DFT results

otherwise bromine-terminated Si(001) 2x1 surface, reaction Ge2H6(g) → GeH3* + GeH3* (dissociative adsorption) at the two atoms of one dimer (bare Si and bare Si), 2.36 nm² simulation cell / transition-state theory on HSE06-D3(BJ)//r2SCAN+rVV10 with a ωB97M-V cluster correction (remark: r2SCAN+rVV10 missed its lab check on barriers; a lower path may exist) / common logarithm of the rate constant in s⁻¹ for the adsorbed reactant to cross the barrier at 800 °C 9.4 / common logarithm of the rate constant in s⁻¹ for the adsorbed reactant to cross the barrier at 1000 °C 9.9
otherwise H-covered Si(001)-2×1, reaction SiCl4(g) → SiCl3* + Cl* (dissociative adsorption; SiCl3 goes to the Ge atom and Cl to the Si atom) at the two atoms of one dimer (bare Si and bare Ge), 2.36 nm² cell / transition-state theory on r2SCAN+rVV10 (remark: this method missed its lab check on barriers) / common logarithm of the rate constant in s⁻¹ for the adsorbed reactant to cross the barrier at 800 °C 10.2 / common logarithm of the rate constant in s⁻¹ for the adsorbed reactant to cross the barrier at 1000 °C 10.5
amorphous Al2O3 with an OH coverage of 7.2 nm⁻², etch step *Al + *OH + HF(g) + HF(g) → *Al-F + HF(g) + H2O(g) (HF turning OH into H2O, with a second HF as the proton's relay), in-plane supercell area: 1.11 nm2 / transition-state theory on ωB97M-V//r2SCAN+rVV10 (remark: not checked against measurements; one patch of a glass that a learned potential made; other bonds change too; the products lie above the transition state; the surface is metastable, as it has a lower form) / lg(k/s⁻¹) at 25 °C, reactant already adsorbed 6.0 / lg(k/s⁻¹) at 250 °C, reactant already adsorbed 8.9 / lg(k/s⁻¹) at 600 °C, reactant already adsorbed 10.5
bare Ru(0001), reaction OMe* → O* + CH3* (ligand's decomposition on a metal; following MeOH → OMe* + H), 1.01 nm² cell / transition-state theory on rev-vdW-DF2//r2SCAN+rVV10 / common logarithm of the reaction rate constant over the barrier (s⁻¹) at T = 100 °C -3.1 / common logarithm of the reaction rate constant over the barrier (s⁻¹) at T = 200 °C 0.3 / common logarithm of the reaction rate constant over the barrier (s⁻¹) at T = 300 °C 2.5 / common logarithm of the reaction rate constant over the barrier (s⁻¹) at T = 400 °C 4.1
amorphous Si2N2O with 1.7 NH2, 3.4 OH and 3.4 NH per nm², etch step (*NH)2(*O)Si(OH) + HCl(g) → (*NH)(*O)SiCl(OH) + *NH2 (HCl breaking the Si-N back bond), at the Si that starts bonded to O at 1.62, O at 1.66, N at 1.70 and N at 1.73 Å, whose 1.73 Å bond breaks, 1.18 nm² cell / transition-state theory on r2SCAN+rVV10 (remark: this method missed its lab check on barriers; a higher saddle may lie on the way; a proton is already shared or passed in the adsorbed state; its edge-sharing tetrahedra may be unusually reactive; one patch of a glass that a learned potential made; one site of one small amorphous model; the saddle covers only a later part of the step; the surface is metastable, as it has a lower form) / log10 of the rate constant in s⁻¹ for passage from the adsorbed state through the TS at 25 °C -3.8 / log10 of the rate constant in s⁻¹ for passage from the adsorbed state through the TS at 250 °C 3.2 / log10 of the rate constant in s⁻¹ for passage from the adsorbed state through the TS at 600 °C 7.0
clean Si(001)-(2×1) surface with a nearby Sn atom in the nearest equivalent top site without a bond to the reaction site, reaction SiH3CH3(g) → SiH2CH3* + H* (dissociative adsorption) at the two atoms of one dimer (bare Si and bare Si), 2.36 nm² simulation cell / transition-state theory on rev-vdW-DF2//r2SCAN+rVV10 (remark: r2SCAN+rVV10 missed its lab check on barriers) / common logarithm of the rate constant in s⁻¹ for the adsorbed reactant to cross the barrier at 800 °C 10.2 / common logarithm of the rate constant in s⁻¹ for the adsorbed reactant to cross the barrier at 1000 °C 10.5
amorphous SiO2 with an OH coverage of 4.1 nm⁻², etch step (*O)SiF3 + HF(g) + HF(g) → *OH + HF(g) + SiF4(g) (HF breaking the last Si-O back bond, with a second HF as the proton's relay; once the site has reacted with 2 HF), initial first coordination shell of one Si: F at 1.57, 1.57, 1.57 Å and O at 1.59 Å, in-plane cell area 1.45 nm² / transition-state theory on rev-vdW-DF2//r2SCAN+rVV10 (remark: r2SCAN+rVV10 missed its lab check on barriers; a higher saddle may lie on the way; a lower path may exist; one patch of a glass that a learned potential made; one site of one small amorphous model; the surface is metastable, as it has a lower form) / lg(k/s⁻¹) at 25 °C, reactant already adsorbed -10.3 / lg(k/s⁻¹) at 250 °C, reactant already adsorbed -1.0 / lg(k/s⁻¹) at 600 °C, reactant already adsorbed 4.0
Cl-covered W(110) (0.9 Cl atoms per nm² on the terrace), etch step *WO2 + *Cl → WO2Cl(g) (the W is an adatom, and takes Cl from the terrace), in-plane supercell area: 1.13 nm2 / transition-state theory on rev-vdW-DF2//r2SCAN+rVV10 (remark: not checked against measurements; a higher saddle may lie on the way; the products lie above the transition state) / log10(k [s⁻¹]) of the activated step at 25 °C -3.0 / log10(k [s⁻¹]) of the activated step at 250 °C 3.8 / log10(k [s⁻¹]) of the activated step at 600 °C 7.5
(0001)-oriented 4H-SiC with an otherwise H-saturated surface, reaction CH3* + H* → CH2* + H2(g) (elimination from an adsorbed fragment; the group's H leaves with the other site's H, and its C atom bonds to that site) at two neighbouring top atoms (Si-CH3 and Si-H), computational cell spanning 0.98 nm^2 / transition-state theory on HSE06-D3(BJ)//r2SCAN+rVV10 with a CCSD(T) cluster correction (remark: not checked against measurements) / decadic logarithm of the unimolecular rate constant in s⁻¹ for barrier crossing at 1100 °C -1.3 / decadic logarithm of the unimolecular rate constant in s⁻¹ for barrier crossing at 1350 °C 0.9 / decadic logarithm of the unimolecular rate constant in s⁻¹ for barrier crossing at 1600 °C 2.6
F-covered Re(0001) (3.8 F atoms per nm² on the terrace), etch step *ReF2 + *F → ReF3(g) (the Re is an adatom, and takes F from the terrace), in-plane supercell area: 1.05 nm2 / transition-state theory on rev-vdW-DF2//r2SCAN+rVV10 (remark: not checked against measurements; the products lie above the transition state) / log10(k [s⁻¹]) of the activated step at 25 °C 3.3 / log10(k [s⁻¹]) of the activated step at 250 °C 7.4 / log10(k [s⁻¹]) of the activated step at 600 °C 9.6
H-covered Al(111) (0.9 H atoms per nm² on the terrace), etch step *Al + *H → AlH(g) (the Al is an adatom, and takes H from the terrace), in-plane supercell area: 1.10 nm2 / transition-state theory on rev-vdW-DF2//r2SCAN+rVV10 (remark: not checked against measurements; the products lie above the transition state; the saddle may be that of another motion) / log10(k [s⁻¹]) of the activated step at 25 °C 11.7
amorphous HfO2 with an unpassivated surface, etch step Br2(g) → Br (on 1 Hf) + Br (on 2 Hf and 1 O) (Br2 breaking its Br-Br bond), in-plane supercell area: 1.19 nm2 / transition-state theory on rev-vdW-DF2//r2SCAN+rVV10 (remark: not checked against measurements; a lower path may exist; one patch of a glass that a learned potential made) / log10 of the rate constant of crossing the barrier in s⁻¹ from the start of the path, 25 °C 8.4 / log10 of the rate constant of crossing the barrier in s⁻¹ from the start of the path, 250 °C 10.2 / log10 of the rate constant of crossing the barrier in s⁻¹ from the start of the path, 600 °C 11.1
otherwise clean GaN(11-20), reaction C2H5* + H* → C2H6(g) (recombinative desorption) at two bonded surface atoms (Ga-C2H5 and N-H), 1.14 nm² cell / transition-state theory on RPBE//r2SCAN+rVV10 (remark: r2SCAN+rVV10 missed its lab check on barriers) / common logarithm of the reaction rate constant over the barrier (s⁻¹) at T = 700 °C 3.7 / common logarithm of the reaction rate constant over the barrier (s⁻¹) at T = 900 °C 5.4 / common logarithm of the reaction rate constant over the barrier (s⁻¹) at T = 1100 °C 6.5
β-ZrF4 (100) facet, ligand transfer F* + Hhfac → hfac* + HF, which hands hfac to a top Zr atom (originally bonded to 6 F), in-plane supercell area: 1.54 nm2 / transition-state theory on rev-vdW-DF2//r2SCAN+rVV10 (remark: r2SCAN+rVV10 missed its lab check on barriers; the products lie above the transition state) / lg(k/s⁻¹) at 150 °C, reactant already adsorbed 6.9 / lg(k/s⁻¹) at 250 °C, reactant already adsorbed 8.0 / lg(k/s⁻¹) at 350 °C, reactant already adsorbed 8.7
H-covered Ge(110) with one adatom bound to each topmost Ge, etch step (*Ge)(*GeH)2GeH + H2O(g) + H2O(g) → (*GeH)2GeH(OH) + *GeH + H2O(g) (H2O breaking the Ge-Ge back bond, with a second H2O as the proton's relay), lateral cell size: 1.36 nm² / transition-state theory on r2SCAN+rVV10 (remark: this method missed its lab check on barriers) / log10 of the rate constant in s⁻¹ for passage from the adsorbed state through the TS at 25 °C -17.3 / log10 of the rate constant in s⁻¹ for passage from the adsorbed state through the TS at 250 °C -6.1 / log10 of the rate constant in s⁻¹ for passage from the adsorbed state through the TS at 600 °C -0.1
β-Si3N4(0001) with 6.0 NH2 and 6.0 NH per nm², reaction N-H* + Zr(NEtMe)4 → N-Zr(NEtMe)3* + HNEtMe (first ligand exchange), 1.50 nm² cell / transition-state theory on HSE06-D3(BJ)//r2SCAN+rVV10 (remark: r2SCAN+rVV10 missed its lab check on barriers) / common logarithm of the rate constant in s⁻¹ for the adsorbed reactant to cross the barrier at 100 °C 3.4 / common logarithm of the rate constant in s⁻¹ for the adsorbed reactant to cross the barrier at 200 °C 5.3 / common logarithm of the rate constant in s⁻¹ for the adsorbed reactant to cross the barrier at 300 °C 6.6 / common logarithm of the rate constant in s⁻¹ for the adsorbed reactant to cross the barrier at 400 °C 7.5